We ran rev-vdW-DF2 on the band of the Si-O stretch of OH bonded to Si (mixed with the bend of OH bonded to Si; motion of the slab's own bonds; the lower in wavenumber of 2 such; one mode per cell) at the reacting site after the step Hf-O-H* + SiMe3(NMe2) → Hf-O-SiMe3* + HNMe2 (earlier: HfCl4 binds at O-H and loses Cl as HCl, then H2O replaces the grafted group's Cl with OH, releasing HCl (three times)) on α-cristobalite SiO2(101) surface with 4.9 single silanol groups per nm² (1.6 nm² cell) (remark: not checked against measurements; another conformer than in r2SCAN+rVV10; the product may have lower forms) and found that its infrared intensity (per cell, field normal to the surface) is 17 km/mol.